Calculated properties

transition-state theory on r2SCAN+rVV10 gives the reaction [C5H6O2]H* + Hf(NMe2)4 → [C5H6O2]Hf(NMe2)3* + HNMe2 (Hf(NMe2)4 = tetrakis(dimethylamido)hafnium) at a full inhibitor layer of acetylacetone (enol) (bound by Hacac → C5H7O2* + ½ H2; 2.5 per nm²) on clean Ru(0001) (at a gas pressure of 10 Pa, in a 1.57 nm² simulation cell) (remark: not checked against measurements; with estimated vibrations) a Arrhenius activation energy of the reaction from the adsorbed state (250 °C) of 0.64 eV, a log10 of the prefactor of the reaction from the adsorbed state in s⁻¹ (250 °C) of 8.6, a log10 of the rate constant of the reaction from the adsorbed state in s⁻¹ (250 °C) of 2.4, a log10 of the reverse rate constant in s⁻¹ (250 °C) of -0.8, a Arrhenius activation energy of desorption of the gaseous product (250 °C) of 0.76 eV and a log10 of the prefactor of desorption of the gaseous product in s⁻¹ (250 °C) of 18.1.